We ran r2SCAN+rVV10//rev-vdW-DF2 on the reaction CH2CHCH* + O* → CHCHCH* + OH* on Ir(100) (remark: the same calculation in rev-vdW-DF2 missed its lab check) and found that its energy barrier measured from the isolated adsorbed reactants is 1.25 eV.
When the reaction ZrCp2Cl2* + AlCl2* → ZrCp2Cl* + AlCl3* on Al-terminated D023-ZrAl3(110) is calculated with rev-vdW-DF2 (remark: this method missed its lab check; a lower minimum lies just before the saddle; the top lies below the separated reactants or products), the energy barrier measured from the isolated adsorbed reactants is -0.21 eV.